| formula | case | method | remark | result |
|---|---|---|---|---|
| sapphire (aluminum oxide) | Ge–F defect pair (Ge_Al–F_O), charge +1, spin 1/2, about C1 symmetry, nucleus: O with 3 Al at 1.85 to 1.98 Å and 1 Ge at 2.13 Å, 2.13 Å from the atom with the most spin | HSE06 | this charge is never the stable one | ¹⁷O A_iso -71.1 MHz; anisotropic ¹⁷O hyperfine coupling constant b (A∥ = a + 2b) -14.6 MHz; ¹⁷O nuclear quadrupole coupling e²Qq/h 2.48 MHz; EFG asymmetry parameter η 0.34; net spin within the atom's Voronoi cell 0.088 electrons; Ns↑ − Ns↓ in the atom's PAW sphere 0.008 electrons |
| gaseous FeCp(NH2) | name: amido(cyclopentadienyl)iron | G0W0@ωB97X-D3(BJ)//ωB97X-D3(BJ) | not checked against measurements | EB of occupied level 25 (numbered from the HOMO, degenerate levels grouped) 18.0 eV; EB of occupied level 26 (numbered from the HOMO, degenerate levels grouped) 22.5 eV; EB of occupied level 27 (numbered from the HOMO, degenerate levels grouped) 25.1 eV; EB of occupied level 28 (numbered from the HOMO, degenerate levels grouped) 27.0 eV |